crystal	space group	case	theory	remark	quadrupole coupling eQVzz/h of ¹¹⁵In [MHz]
bixbyite In2O3	Ia-3	Be on In's site, charge +1, spin 1, on the In site with 6 O at a mean 2.19 Å, about C1 symmetry, nucleus: In with 6 O at 2.14 to 2.32 Å, 2.24 Å from the atom with the most spin	DD-PBE0 on HSE06 geometries	a lower, rearranged state exists; the sign means little, as η is near 1	179